First-principles data

cubic diamond (C), substitutional Ag impurity, charge -2, spin 1/2, about Cs symmetry, nucleus: C with 4 C at 1.52 to 1.55 Å, 5.34 Å from the atom with the most spin, mean of 2 alike | r2SCAN on HSE06 geometries (remark: in a test radical the isotropic part was over 25% off the all-electron value) | ¹³C isotropic hyperfine parameter a_iso 22.0 MHz | anisotropic ¹³C HFC A_aniso (A∥ = A_iso + 2A_aniso) 1.73 MHz
4H-SiC (P63mc), Ru interstitial, 4H polytype, charge -1, spin 1/2, about C1 symmetry, nucleus: C with 4 Si at 1.85 to 1.89 Å, 4.7 Å from the atom with the most spin | DD-PBE0 on HSE06 geometries | ¹³C isotropic hyperfine parameter a_iso 22.5 MHz | anisotropic ¹³C HFC A_aniso (A∥ = A_iso + 2A_aniso) 2.07 MHz | net spin within the atom's Voronoi cell 0.021 electrons